CsGdMgSe3 in Cmcm | r2SCAN+rVV10 | hole mass (along a): 0.63 m_e | hole mass (along b): 3.5 m_e | hole mass (along c): 6.7 m_e
C7H6N2O2S in Pna21, #33 | r2SCAN+rVV10 | hole mass (along a): 2.1 m_e | hole mass (along c): 37 m_e
Bi2CoSnO6 in P21/c | r2SCAN+U | hole mass (at 22° from [101]): 3.3 m_e | hole mass (along b): 8.8 m_e | hole mass (at 13° from [10−1]): 9.5 m_e
C20H20N6NiO10 in P-1, #2 | r2SCAN+rVV10 | hole mass (at 3° from the normal to the bc plane): 28 m_e | hole mass (at 4° from b): 44 m_e